(001) V11Ru surface (No. 71), 12.5 Å film by r²SCAN → density of states within about 0.2 eV of the Fermi level 1.258 states/eV per atom
(11-20) Hf4GeC2P surface (No. 187), 5.0 Å film by GGA-PBEsol → density of states within about 0.2 eV of the Fermi level 0.576 states/eV per atom
Fe3Co3Pt2Ni2 (P4mm), (110) surface, 3.9 Å film by HSE → density of states within about 0.2 eV of the Fermi level 0.256 states/eV per atom, spin polarisation near the Fermi level -11.03 %, largest spin moment on one atom 3.349 μB
FePtCu2 (I-4m2), (100) surface, 5.5 Å film by r²SCAN → density of states within about 0.2 eV of the Fermi level 0.648 states/eV per atom, spin polarisation near the Fermi level -45.44 %, largest spin moment on one atom 3.469 μB